Calculated properties

Au<sub>3</sub>FSe (P2<sub>1</sub>/c, No. 14) by r2SCAN+rVV10 → formation energy -0.4 eV/atom
C<sub>2</sub>HfZr<sub>3</sub> (Amm2, No. 38) by r²SCAN → density 7.76 g/cm³, energy above competing phases 75 meV/atom, cohesive energy 7.12 eV/atom, states at Fermi level 0.61 per eV per atom
CaFe2As2 (I4/mmm) by r²SCAN → shear modulus 24 GPa, Young's modulus 63 GPa
N<sub>3</sub>TaZr (P1, No. 1) by r²SCAN → volume 12 Å³/atom